Computed values

AlAs2Ga (space group P4/mmm) was studied in PET-MAD-S 1.6 (machine-learned potential), where its Hill-averaged shear modulus G_H equals 41.53 GPa, its E_Hill equals 107.0 GPa and its energy of mixing ΔE_mix (reference states: AlAs and GaAs, both in space group Fm-3m) equals 1.850 meV/atom.
Within SevenNet-l3i5 (machine-learned potential), C3Hf2N3NbZr3 (space group P31m) is found to have a Hill-averaged shear modulus G_H of 128.8 GPa, an E_Hill of 330.8 GPa, a maximum phonon frequency at Γ (simulation cell) of 771.2 cm^-1 and an energy of mixing ΔE_mix (reference states: HfZrCN and NbZrCN, both in space group P3m1) of -10.70 meV/atom.
Within SevenNet-0 (machine-learned potential), Hf2N7Ti5 (space group C2/m) is found to have a Hill-averaged shear modulus G_H of 118.5 GPa, an E_Hill of 311.0 GPa and a VRH Poisson's ratio of 0.312.
Within r2SCAN+D3(BJ)-ATM, CuNaO2 (space group C2/m) is found to have a Hill-averaged shear modulus G_H of 39.36 GPa, an E_Hill of 100.9 GPa, a VRH Poisson's ratio of 0.281, a polycrystalline longitudinal elastic wave velocity v_l of 5.420 km s⁻¹, an isotropic aggregate V_S of 2.990 km s⁻¹ and a Debye temperature from elastic wave velocities of 443.7 K.
Within PET-OMat-S (machine-learned potential), GePdW (space group P-62m) is found to have a Hill-averaged shear modulus G_H of 72.32 GPa, an E_Hill of 193.5 GPa, an elastic tensor component C11 of 283.4 GPa, an elastic tensor component C12 of 149.7 GPa, an elastic tensor component C13 of 163.8 GPa and an elastic tensor component C33 of 264.4 GPa.
Within MACE-MPA-0+D3(BJ) (machine-learned potential), In2SeTe (space group R3m) is found to have a Hill-averaged shear modulus G_H of 12.59 GPa, an E_Hill of 31.77 GPa, an elastic tensor component C11 of 51.28 GPa, an elastic tensor component C12 of 18.26 GPa, an elastic tensor component C13 of 11.27 GPa and an elastic tensor component C33 of 27.76 GPa.
Within PET-OMat-S+D3(BJ) (machine-learned potential), Al2GaInN6Sc2 (space group Cm) is found to have a Hill-averaged shear modulus G_H of 60.82 GPa, an E_Hill of 161.7 GPa, a maximum phonon frequency at Γ (simulation cell) of 753.9 cm^-1, an energy of mixing ΔE_mix (reference states: InGa3Al2N6 and InSc3Al2N6, both in space group Cm) of 22.74 meV/atom, a VRH Poisson's ratio of 0.329 and a polycrystalline longitudinal elastic wave velocity v_l of 7.270 km s⁻¹.
Within MACE-MPA-0 (machine-learned potential), GeO8SnZr2 (space group I-42m) is found to have a Hill-averaged shear modulus G_H of 66.65 GPa, an E_Hill of 180.4 GPa, an elastic tensor component C11 of 366.3 GPa, an elastic tensor component C12 of 153.0 GPa, an elastic tensor component C13 of 126.8 GPa and an elastic tensor component C33 of 311.5 GPa.
Na3Y3Se2S4 (space group P-1) was studied in SevenNet-0 (machine-learned potential), where its Hill-averaged shear modulus G_H equals 22.52 GPa, its E_Hill equals 57.29 GPa, its maximum phonon frequency at Γ (simulation cell) equals 248.2 cm^-1, its energy of mixing ΔE_mix (reference states: NaYS2 and NaYSe2, both in space group R-3m) equals 3.866 meV/atom, its VRH Poisson's ratio equals 0.272 and its polycrystalline longitudinal elastic wave velocity v_l equals 4.486 km s⁻¹.
Cu3Ni3Sn2 (space group P-6m2) was studied in PET-OMat-S (machine-learned potential), where its Hill-averaged shear modulus G_H equals 44.33 GPa, its E_Hill equals 120.0 GPa, its elastic tensor component C11 equals 187.8 GPa, its elastic tensor component C12 equals 115.7 GPa, its elastic tensor component C13 equals 98.88 GPa and its elastic tensor component C33 equals 229.8 GPa.
Within PET-MAD-S 1.6 (machine-learned potential), AlGa4P5 (space group I-4m2) is found to have a Hill-averaged shear modulus G_H of 48.71 GPa, an E_Hill of 121.1 GPa, an elastic tensor component C11 of 152.2 GPa, an elastic tensor component C12 of 25.89 GPa, an elastic tensor component C13 of 56.73 GPa and an elastic tensor component C33 of 122.7 GPa.
Ge3N8Si2Sn (space group Pm) was studied in DFT-PBEsol, where its Hill-averaged shear modulus G_H equals 74.00 GPa, its E_Hill equals 189.4 GPa, its maximum phonon frequency at Γ (simulation cell) equals 956.3 cm^-1 and its energy of mixing ΔE_mix (reference states: Si3Ge3N8 and Sn3Ge3N8, both in space group Pm) equals 62.63 meV/atom.